Calculated properties

Within rev-vdW-DF2, MoO(OH)Cl2* on Si-terminated Mo5Si3(110) (remark: a bond is so stretched that an adsorbate may be little more than its pieces; some starts fell apart, so it may be short-lived) is found to have a r_max(Mo–O), adsorbate-internal bonds of 2.27 angstrom and an intra-adsorbate O–H bond length of 0.98 angstrom.